DFT results

## ordered MgS₀.₂Te₀.₈ [R3m]
DFT-PBEsol results
harmonic mean of the directional hole effective masses: 0.472 m_e

## Sc3In2AlN6 [C2/m], -1.5% biaxial strain in the (001) plane
DFT-PBE results
remark: doubtful
harmonic mean of the directional hole effective masses: 0.471 m_e

## Al₆P₅As [P3m1]
DFT-PBE results
harmonic mean of the directional hole effective masses: 0.390 m_e

## MgLa2O4 [I4/mmm]
DFT (r2SCAN) results
harmonic mean of the directional hole effective masses: 1.802 m_e

## dilithium carbonate (Li₂CO₃) [C2/m]
RPBE results
remark: doubtful
harmonic mean of the directional hole effective masses: 2.671 m_e

## BaAu₂Se₄ [I4₁/a]
DFT-PBEsol results
remark: doubtful
harmonic mean of the directional hole effective masses: 2.379 m_e

## orthorhombic tridymite (silicon(IV) oxide) [C222₁], ε_[010] = -1%, uniaxial
DFT-PBE results
remark: doubtful
harmonic mean of the directional hole effective masses: 2.304 m_e

## SnSrHfTiO₆ [Pmm2]
PW91 results
harmonic mean of the directional hole effective masses: 0.550 m_e

## SnZrSe₄ [P3̄m1]
rev-vdW-DF2 results
remark: doubtful: the gap is so narrow that the bands may be inverted
harmonic mean of the directional hole effective masses: 0.505 m_e

## CsLi3S2 [P-3m1], +1% biaxial strain in the (0001) plane
PW91 results
harmonic mean of the directional hole effective masses: 2.815 m_e

## ordered Sn₀.₅Si₀.₅O₂ [Pc], ε_biax = +4.5% in the (001) plane, all other strains zero
DFT (r2SCAN) results
remark: doubtful
harmonic mean of the directional hole effective masses: 5.301 m_e
E_strained − E_unstrained: 5.668 meV atom⁻¹

## rutile HfO2 [P42/mnm], +1.6% biaxial strain in the (001) plane
DFT (LDA) results
harmonic mean of the directional hole effective masses: 2.043 m_e
E_strained − E_unstrained: 7.039 meV atom⁻¹
average of the two in-plane principal stresses (tension taken as positive): 6.111 GPa

## nitratine (nitrate of soda) [R3̄c], +1% strain along [112̄0], no Poisson relaxation
DFT-PBEsol results
remark: doubtful
harmonic mean of the directional hole effective masses: 6.920 m_e

## ordered Hf₀.₂₅Ti₀.₇₅O₂ [Cm]
DFT-PBE results
harmonic mean of the directional hole effective masses: 1.463 m_e

## SrCaO2 [P-6m2]
WC results
harmonic mean of the directional hole effective masses: 0.798 m_e

## CsBa₂AsCl₂ [P6̄m2]
revTPSS results
remark: doubtful
harmonic mean of the directional hole effective masses: 1.424 m_e

## TiSi₂C₃ [P3m1], biaxially strained by -3% in the (0001) plane
GLLB-SC results
harmonic mean of the directional hole effective masses: 0.824 m_e

## Al₇P₄As₃ [R3m]
DFT-PBE results
harmonic mean of the directional hole effective masses: 0.306 m_e

## K₃Cu₃As₂ [R3̄m], biaxially strained by -3% in the (0001) plane
GLLB-SC results
remark: doubtful
harmonic mean of the directional hole effective masses: 1.131 m_e

## thortveitite-type indium digermanate [C2/m], ε_[010] = -2%, uniaxial
DFT-PBEsol results
remark: doubtful
harmonic mean of the directional hole effective masses: 1.142 m_e

## In₂Al₅As₇ [I4̄m2], biaxially strained by +1.5% in the (110) plane
DFT-PBEsol results
harmonic mean of the directional hole effective masses: 0.158 m_e
E_strained − E_unstrained: 3.164 meV atom⁻¹
average of the two in-plane principal stresses (tension taken as positive): 1.380 GPa

## YLuTa2O8 [C2]
DFT (r2SCAN) results
harmonic mean of the directional hole effective masses: 1.847 m_e

## chalcopyrite magnesium germanium diphosphide
r2SCAN+rVV10 results
harmonic mean of the directional hole effective masses: 0.295 m_e

## TiWO₅ [I4mm]
DFT (LDA) results
remark: doubtful
harmonic mean of the directional hole effective masses: 1.398 m_e